According to vdW-DF, tetragonal B₅PBi₂Sb₂ (I4̄m2) has an average volume per atom of 18.9 A^3/atom.

At the OFR2 level, VFe2Ge (I4/mmm) shows a DOS within ~0.2 eV of EF of 0.594 states/eV per atom, a mean Fermi velocity ⟨vF⟩ of 1.784 10⁵ m/s, a spin polarization P close to the Fermi level of 82.61 % and a maximum spin magnetic moment on a single atom of 0.542 μ_B.

At the PBEsol+D3(BJ) level, orthorhombic C₄H₁₀N₂O₂ (Pnma) (+1.6% isotropic strain within the (100) plane) shows a hole conductivity effective mass (directional harmonic mean) of 3.261 m0.

According to HSE06 hybrid DFT, tetragonal BaMgAu (P4/nmm) (remark: doubtful: it includes the strain energy of another functional's geometry) has a formation energy per atom of -0.54 eV/atom.

According to DFT (PBEsol), trigonal PdRu₆Sn₄ (P3m1) (pressurized to 6 GPa) has a ΔV/V0 of -2.861 %.

At the DFT (PBEsol) level, orthorhombic Sr₂IrRhZn₄ (Amm2) (+3.38% [001]/[100] shear strain) shows a DOS within ~0.2 eV of EF of 0.514 states/eV per atom, a strain energy Es of 1.134 meV/atom and a shear stress τ of 0.528 GPa.

At the r²SCAN+D3(BJ) level, cubic xenon (Fm3̄m) (relaxed from R3̄m) (remark: doubtful: two programs disagree under rVV10) shows an average volume per atom of 61.2 A^3/atom.

At the HSE12 level, tetragonal TiMo₂Al₂ (P4/mbm) shows an average volume per atom of 15.2 A^3/atom.

At the HSE06 hybrid DFT level, monoclinic Ag₂HgSiS₂Te₂ (C2) shows a calculated min. direct gap of 1.201 eV.

At the r2SCAN meta-GGA level, tetragonal BaCdMnZn₂As₂O₂ (I4mm) shows a formation energy per atom of -1.14 eV/atom.

According to r2SCAN meta-GGA, pyrochlore lanthanum stannate has an average volume per atom of 14.0 A^3/atom.

At the r2SCAN meta-GGA level, rhombohedral YIn₃B₄O₁₂ (R32) (pressurized to 16 GPa) shows an electron effective mass m* of 0.51 m0.

At the DFT (PBEsol) level, tetragonal Rh₅Ni₂ (I4/mmm) (pressurized to 2 GPa) shows a net magnetization of 0.10 Bohr magnetons per atom.

According to r²SCAN+D3(BJ), trigonal Sn₂TeSe₆ (P3̄1m) has a calculated E_gap of 0.48 eV.

According to r²SCAN50, monoclinic CdClI (P2₁/m) has a calculated E_gap of 5.90 eV.

According to r2SCAN meta-GGA, monoclinic C₁₈H₈N₄Te₂ (C2/m) (+1% isotropic strain within the (001) plane) has a DOS within ~0.4 eV of EF of 0.127 states/eV per atom.